Calculated properties

Formula & Space group & Case & Method & Remark & Result \\
\hline
Al$_3$Ga$_5$N$_6$P$_2$ & Cm, no. 8 & substitutional boron impurity at the aluminum site (B$_{Al}$) (site 3 of 3), 1 in 6 & HSE12s & - & electronic DOS in a window of about ±0.4 eV centered on the Fermi energy 0.009 states/eV per atom \\
Ti2Ir3Sn2 & R3m & - & HSE06 & - & calculated band gap E$_g$ 0.00 eV \\
ZrSi$_2$ & C2/c, no. 15 & substitutional vanadium impurity at the zirconium site, 1 in 10 & SCAN+rVV10 & - & electronic DOS in a window of about ±0.4 eV centered on the Fermi energy 0.310 states/eV per atom \\
SnSc$_5$Te$_5$ & C2/m, no. 12 & (100) face, 12.2 Å film & r2SCAN & - & γ$_{surf}$ 1.01 J/m^2 \\
Ga3B5N4As4 & Cm & - & r²SCAN+rVV10 & doubtful & electronic DOS in a window of about ±0.4 eV centered on the Fermi energy 0.119 states/eV per atom \\
CaZnAsCl & R-3m & sheet, 2 layers & HSEsol & - & calculated band gap E$_g$ 1.72 eV \\
AlCo$_3$Sc$_2$ & - & (10$\bar{1}$0) slab, about 9 Å thick (on the ordered crystal's own axes), with Ir for the outermost Co & PBEsol+DMFT & - & largest paramagnetic-state d-shell local moment at long times 0.325 Bohr magnetons; maximum short-time (τ = 0) d-shell moment 1.444 Bohr magnetons; mass enhancement factor 1.376 \\
Y$_4$SiAs$_2$Se & I$\bar{4}$m2, no. 119 & (100) face, 8.6 Å film & r2SCAN & - & vacuum work function 3.67 eV \\